Computed values

r²SCAN run on reduced-density amorphous InGaZnO4 (ρ = 5.24 g cm⁻³), In atom (bonded to 5 O; to 6 O without the defect; 2.97 Å from the defect) at interstitial H (charge +1; as a hydroxyl; nearest metals In at 2.8 Å, Zn at 2.9 Å, In at 3.0 Å, Zn at 3.0 Å and In at 3.1 Å) (remark: not checked against measurements; a learned potential made the glass; includes a lasting rearrangement of the glass; without the cell's charged background, about 0.2 eV higher per unit of positive charge; with the core hole its sign may differ) finished: initial-state In 1s binding energy relative to the average for indium in the defect-free film = 0.20 eV, ΔE_B(In 1s, initial state) with respect to the same site in the defect-free cell = 0.30 eV
r²SCAN run on amorphous InGaZnO_x (In/Ga/Zn molar ratio 3/1/1), In atom (bonded to 5 O and 1 H; to 6 O without the defect; 1.83 Å from the defect) at an O vacancy holding one H (charge -1; as H on metal; the missing O was bonded to 3 In; nearest metals In at 1.8 Å, In at 2.0 Å, In at 2.5 Å, Zn at 2.6 Å and In at 3.6 Å) (remark: not checked against measurements; a learned potential made the glass; metals trap two of the electrons, and in HSE06 such forms are almost never as stable as charge +1; without the cell's charged background, about 0.2 eV higher per unit of positive charge; with the core hole its sign may differ) finished: initial-state In 1s binding energy relative to the average for indium in the defect-free film = -0.01 eV, ΔE_B(In 1s, initial state) with respect to the same site in the defect-free cell = -0.30 eV
r²SCAN run on amorphous In-Ga-Zn oxide (In:Ga:Zn = 10:1:1), In atom (bonded to 5 O; 3.38 Å from the defect) at interstitial H (charge -1; as H on metal; nearest metals In at 1.8 Å, In at 2.7 Å, In at 2.7 Å, In at 3.1 Å and In at 3.1 Å) (remark: not checked against measurements; a learned potential made the glass; usually not the lowest form at this charge; without the cell's charged background, about 0.2 eV higher per unit of positive charge; with the core hole its sign may differ) finished: initial-state In 1s binding energy relative to the average for indium in the defect-free film = 0.25 eV, ΔE_B(In 1s, initial state) with respect to the same site in the defect-free cell = -0.03 eV
r²SCAN run on amorphous indium zinc oxide with an atomic In:Zn ratio of 2:1, In atom (bonded to 5 O; 2.97 Å from the defect) at interstitial H (charge -1; as H on metal; nearest metals In at 1.9 Å, In at 1.9 Å, In at 3.0 Å, In at 3.1 Å and In at 3.4 Å) (remark: not checked against measurements; a learned potential made the glass; the structure isn't a minimum in HSE06; usually not the lowest form at this charge; without the cell's charged background, about 0.2 eV higher per unit of positive charge; with the core hole its sign may differ) finished: initial-state In 1s binding energy relative to the average for indium in the defect-free film = -0.12 eV, ΔE_B(In 1s, initial state) with respect to the same site in the defect-free cell = -0.03 eV
r²SCAN run on amorphous In-Zn oxide (In:Zn = 1:1), In atom (bonded to 5 O; 2.83 Å from the defect) at interstitial H (charge -1; as H on metal; nearest metals Zn at 1.7 Å, Zn at 1.8 Å, In at 2.8 Å, Zn at 2.9 Å and Zn at 3.1 Å) (remark: not checked against measurements; a learned potential made the glass; usually not the lowest form at this charge; without the cell's charged background, about 0.2 eV higher per unit of positive charge; with the core hole its sign may differ) finished: initial-state In 1s binding energy relative to the average for indium in the defect-free film = 0.02 eV, ΔE_B(In 1s, initial state) with respect to the same site in the defect-free cell = -0.02 eV
r²SCAN run on amorphous indium gallium oxide with an atomic In:Ga ratio of 1:1, In atom (bonded to 5 O and 1 H; to 5 O without the defect; 1.92 Å from the defect) at interstitial H (charge -1; as H on metal; nearest metals Ga at 1.6 Å, In at 1.9 Å, Ga at 2.7 Å, In at 2.9 Å and Ga at 3.0 Å) (remark: not checked against measurements; a learned potential made the glass; usually not the lowest form at this charge; without the cell's charged background, about 0.2 eV higher per unit of positive charge; with the core hole its sign may differ) finished: initial-state In 1s binding energy relative to the average for indium in the defect-free film = 0.21 eV, ΔE_B(In 1s, initial state) with respect to the same site in the defect-free cell = -0.12 eV
r²SCAN run on amorphous In-Ga-Zn oxide (In:Ga:Zn = 2:1:2), In atom (bonded to 5 O; to 6 O without the defect; 2.16 Å from the defect) at an O vacancy (charge 0; the missing O was bonded to 2 In and 2 Zn; nearest metals In at 2.0 Å, In at 2.2 Å, Zn at 2.6 Å, Zn at 3.1 Å and In at 3.7 Å) (remark: not checked against measurements; a learned potential made the glass; it may ionize in a larger cell; with the core hole its sign may differ) finished: initial-state In 1s binding energy relative to the average for indium in the defect-free film = 0.10 eV, ΔE_B(In 1s, initial state) with respect to the same site in the defect-free cell = 0.27 eV
r²SCAN run on amorphous In-Ga-Zn oxide (In:Ga:Zn = 4:2:3), In atom (with a share of the trapped electrons; neighbours O at 2.09, 2.21, 2.23, 2.35 and 2.44 Å; nearest metal In at 2.84 Å; 2.16 Å from the defect) at an O vacancy (charge 0; the missing O was bonded to 2 In and 2 Zn; nearest metals In at 1.7 Å, In at 2.2 Å, Zn at 2.2 Å, Zn at 2.6 Å and In at 3.4 Å) (remark: not checked against measurements; a learned potential made the glass; with the core hole its sign may differ) finished: initial-state In 1s binding energy relative to the average for indium in the defect-free film = 0.31 eV, ΔE_B(In 1s, initial state) with respect to the same site in the defect-free cell = 0.17 eV
r²SCAN run on amorphous InGaZnO_x (In/Ga/Zn molar ratio 4/1/1), In atom (bonded to 6 O; 2.62 Å from the defect) at interstitial H (charge -1; as a hydroxyl; nearest metals Zn at 2.3 Å, In at 2.5 Å, In at 2.6 Å, In at 2.6 Å and In at 2.8 Å) (remark: not checked against measurements; a learned potential made the glass; it may ionize in a larger cell; metals trap two of the electrons, and in HSE06 such forms are almost never as stable as charge +1; without the cell's charged background, about 0.2 eV higher per unit of positive charge; with the core hole its sign may differ) finished: initial-state In 1s binding energy relative to the average for indium in the defect-free film = -0.43 eV, ΔE_B(In 1s, initial state) with respect to the same site in the defect-free cell = 0.37 eV
r²SCAN run on In2O3 in the amorphous phase, In atom (bonded to 6 O; to 5 O without the defect; 2.61 Å from the defect) at interstitial H (charge -1; as a hydroxyl; nearest metals In at 2.6 Å, In at 2.7 Å, In at 3.0 Å, In at 3.1 Å and In at 3.2 Å) (remark: not checked against measurements; a learned potential made the glass; it may ionize in a larger cell; metals trap two of the electrons, and in HSE06 such forms are almost never as stable as charge +1; includes a lasting rearrangement of the glass; without the cell's charged background, about 0.2 eV higher per unit of positive charge; with the core hole its sign may differ) finished: initial-state In 1s binding energy relative to the average for indium in the defect-free film = 0.21 eV, ΔE_B(In 1s, initial state) with respect to the same site in the defect-free cell = 0.00 eV